Computed values

Bi2SiTe4 (space group R-3m) | r2SCAN+rVV10 | E_form: -0.10 eV per atom